Q: What does DFT (r2SCAN) give for the (100) face of Ni<sub>5</sub>O<sub>8</sub> (C2/m) (9.0 Å thick) (remark: not the ground state)?
A: The surface formation energy is 0.7 J m-2.

Q: What does DFT (r2SCAN) give for the (110) face of Fe<sub>2</sub>Ge (I4/mmm) (10.8 Å thick)?
A: The density of states within about 0.2 eV of the Fermi energy is 0.497 states/eV per atom, the degree of spin polarisation around E<sub>F</sub> is -37.92 % and the maximum spin magnetic moment on a single atom is 2.841 μB.